Compound  Symmetry  System  Theory  Remark  Work function [eV]
(1 0 1)-oriented Ag₄Sn surface  I4/m  3.5 Å film  r2SCAN  -  4.29
Zr4N  -  (110) film, about 11 Å thick, with Ti for the outermost Zr  HSE06  doubtful  3.16
CrMnSe₄  -  neutral vacancy on the Mn sublattice in a sheet, 36-atom cell  HSE06  doubtful: this k-mesh is coarse for a metal  5.96
(1 1 0)-oriented Nb₅In surface  P4/mmm  4.8 Å film  r²SCAN+rVV10  -  4.55